Computed values

Formula, Symmetry, System, Functional, net spin magnetic moment per cell [μB], Largest single-site spin moment (m_max) [μB]
hexagonal KAs₄O₆Br, P6/mmm, "neutral point defect Brᵢ, simulation box of 36 atoms", mTASK, 1, 0.391